Relaxed structures from a DFT study of these cases:
- RuO4 adsorbed on a full inhibitor layer of (dimethylamino)dimethyl(octyl)silane (bound by SiMe2(nOct)(NMe2) + H* → SiC10H23* + C2H7N; 2.8 per nm²) on amorphous SiO2 with 4.1 OH per nm²
- the reaction [C10H22Si]H* + RuO4 → [C10H22Si]ORuO2(OH)* at a full inhibitor layer of (dimethylamino)dimethyl(octyl)silane (bound by SiMe2(nOct)(NMe2) + H* → SiC10H23* + C2H7N; 2.8 per nm²) on amorphous SiO2 with 4.1 OH per nm²
- the reaction O-H* + RuO4 → O-RuO3(OH)* at a full inhibitor layer of (dimethylamino)dimethyl(octyl)silane (bound by SiMe2(nOct)(NMe2) + H* → SiC10H23* + C2H7N; 2.8 per nm²) on amorphous SiO2 with 4.1 OH per nm²
- RuO4 adsorbed on a full inhibitor layer of (dimethylamino)dimethyl(octyl)silane (bound by SiMe2(nOct)(NMe2) + H* → SiC10H23* + C2H7N; 2.8 per nm²), less one molecule per cell, on amorphous SiO2 with 4.1 OH per nm²
- the reaction [C10H22Si]H* + RuO4 → [C10H22Si]ORuO2(OH)* at a full inhibitor layer of (dimethylamino)dimethyl(octyl)silane (bound by SiMe2(nOct)(NMe2) + H* → SiC10H23* + C2H7N; 2.8 per nm²), less one molecule per cell, on amorphous SiO2 with 4.1 OH per nm²
- the reaction O-H* + RuO4 → O-RuO3(OH)* at a full inhibitor layer of (dimethylamino)dimethyl(octyl)silane (bound by SiMe2(nOct)(NMe2) + H* → SiC10H23* + C2H7N; 2.8 per nm²), less one molecule per cell, on amorphous SiO2 with 4.1 OH per nm²

They can include metastable forms and reference structures, such as a clean host or a free molecule. Learned potentials proposed many of the starting structures, and made any amorphous part.

A slab (C30H78O64RuSi32), relaxed in r2SCAN+rVV10 with the first 34 atoms held:
205
Lattice="12.0481 0 0 -0.1842 12.0409 0 0 0 32.5" pbc="T T F"
H 6.495 8.504 6
H 1.397 2.37 6.221
H 5.891 4.253 6.189
H 11.44 11.547 6.236
O 0.269 11.591 6.618
O 0.771 2.226 6.933
O 8.161 3.645 7.092
H 10.633 4.226 7.212
Si 6.606 3.958 7.436
Si 6.571 8.685 7.449
Si 0.771 0.764 7.654
O 7.192 10.182 7.744
H 2.94 4.14 7.884
Si 9.444 3.98 8.027
O 5.941 2.668 8.148
O 7.549 7.546 8.092
O 5.076 8.57 8.086
O 2.237 0.405 8.21
O 6.488 5.182 8.481
O 9.145 0.083 8.704
O 11.695 0.874 8.784
O 9.067 5.368 8.81
O 3.884 10.753 8.875
O 9.703 2.679 8.951
Si 7.654 6.183 8.968
Si 7.948 10.878 9.001
Si 3.326 0.06 9.347
Si 10.2 1.178 9.301
Si 4.285 9.267 9.312
O 8.806 9.659 9.647
O 2.968 8.441 9.835
O 6.863 11.426 10.101
O 5.329 9.28 10.562
O 2.308 11.819 10.685
Si 3.007 4.294 9.33
O 3.032 5.891 9.443
O 4.475 1.159 9.661
Si 5.362 2.514 9.666
O 4.371 3.736 9.992
O 1.789 3.614 10.161
O 7.304 6.442 10.526
Si 2.865 7.014 10.559
O 6.53 2.634 10.802
O 10.316 1.084 10.909
O 1.418 6.784 11.249
Si 9.203 9.465 11.209
O 10.696 9.986 11.458
O 11.72 3.234 11.57
O 4.148 7.018 11.566
Si 1.286 3.312 11.676
O 9.003 7.954 11.719
Si 7.102 11.461 11.711
O 9.034 3.152 11.825
Si 4.965 8.395 11.906
Si 10.445 2.326 11.955
Si 7.587 2.434 12.014
Si 7.657 7.08 11.963
Si 1.995 0.297 12.128
O 7.897 0.854 12.084
O 8.194 10.357 12.092
O 1.974 1.93 12.216
O 0.301 11.84 12.314
O 6.407 7.994 12.511
O 1.654 4.581 12.65
Si 1.141 6.132 12.71
O 5.861 11.231 12.729
O 3.946 9.238 12.833
Si 11.427 10.603 12.756
O 7.938 5.987 13.106
O 11.657 6.231 13.233
O 0.3 9.382 13.284
O 2.713 11.606 13.265
O 10.721 1.793 13.45
O 7.063 2.777 13.522
O 1.933 7.157 13.71
O 10.361 11.217 13.824
Si 3.337 10.26 13.93
Si 1.146 8.465 14.319
Si 5.937 11.216 14.379
Si 10.262 0.646 14.496
Si 8.296 6.195 14.687
O 8.712 0.99 14.821
Si 7.325 1.808 14.808
Si 11.216 6.577 14.787
O 9.68 7.048 14.775
H 7.231 9.418 14.795
O 6.183 0.687 14.919
O 2.286 9.458 14.881
O 4.526 10.666 14.921
O 7.174 10.366 14.965
H 4.214 5.886 15.265
O 0.068 7.839 15.345
O 8.629 4.81 15.416
O 7.12 7.057 15.387
H 2.09 3.819 15.464
H 0.85 2.567 15.639
H 5.299 4.565 15.725
O 11.517 5.306 15.688
H 7.972 4.18 15.756
O 11.068 0.734 15.88
H 10.509 9.654 15.915
O 7.158 2.783 16.111
C 4.824 5.483 16.08
C 1.417 3.331 16.176
H 1.363 11.197 16.217
H 4.357 8.551 16.486
Si 6.068 6.746 16.646
H 2.034 2.829 16.924
Si 0.275 4.588 16.933
H 4.148 5.208 16.895
H 5.934 9.196 16.927
C 10.276 10.137 16.862
H 9.197 10.322 16.881
H 7.16 2.368 16.976
H 1.948 6.363 17.131
C 5.252 8.358 17.08
Si 11.201 11.725 17.14
H 1.516 0.624 17.153
C 1.011 11.615 17.165
H 10.509 3.03 17.522
H 3.663 10.911 17.463
H 8.943 7.107 17.6
H 10.505 9.427 17.658
C 1.274 5.88 17.851
C 10.99 3.877 18.017
H 7.467 5.164 17.977
C 7.071 6.175 18.124
H 4.96 8.362 18.132
H 10.23 4.647 18.174
H 0.613 6.675 18.216
H 1.575 9.817 18.241
C 1.699 10.904 18.332
H 3.476 0.3 18.389
C 8.22 7.144 18.424
H 7.846 8.177 18.436
C 3.185 11.246 18.391
H 5.852 10.837 18.606
C 10.777 0.411 18.746
H 9.727 0.707 18.687
H 2.708 4.471 18.651
H 3.624 6.798 18.902
H 11.353 3.548 18.993
C 2.092 5.307 19.011
H 6.392 6.115 18.986
H 10.814 7.666 19.004
H 11.358 1.281 19.053
H 1.224 11.178 19.284
O 1.665 2.038 19.372
H 10.673 11.695 19.533
H 5.624 0.173 19.611
H 3.879 9.584 19.58
C 3.946 10.679 19.581
C 5.405 11.117 19.568
C 3.005 6.328 19.676
C 8.957 6.889 19.735
H 8.149 10.748 19.701
H 1.42 4.88 19.768
H 9.277 5.841 19.785
H 9.827 8.849 19.834
C 10.165 7.805 19.878
H 2.401 7.134 20.107
H 4.533 4.948 20.293
H 0.658 8.571 20.286
H 3.474 10.999 20.521
H 7.872 0.112 20.639
H 8.271 7.038 20.578
H 5.321 7.347 20.631
H 6.252 9.457 20.645
C 3.909 5.732 20.745
C 6.256 10.553 20.697
C 7.694 11.056 20.651
O 3.889 1.742 20.962
Ru 2.207 1.819 20.951
C 10.992 7.607 21.139
H 11.4 6.587 21.156
C 0.088 8.614 21.221
H 11.718 9.628 21.269
C 4.805 6.768 21.409
H 3.3 5.233 21.51
O 1.573 0.382 21.561
H 5.806 10.814 21.663
H 6.507 5.509 21.771
H 8.624 9.478 21.818
C 8.547 10.568 21.813
H 9.561 10.97 21.764
O 1.69 3.114 21.896
H 4.184 7.491 21.954
H 10.345 7.695 22.019
C 5.845 6.17 22.347
H 1.468 7.403 22.345
H 7.08 7.921 22.309
H 1.874 9.108 22.301
C 1.036 8.41 22.399
H 8.114 10.871 22.77
H 5.351 5.531 23.09
C 6.683 7.226 23.055
H 8.506 6.066 23.219
H 6.036 7.826 23.705
C 0.369 8.607 23.755
H -0.095 9.596 23.818
C 7.832 6.639 23.862
H 11.638 7.864 23.933
H 8.421 7.418 24.35
H 7.465 5.963 24.638
H 1.092 8.526 24.569
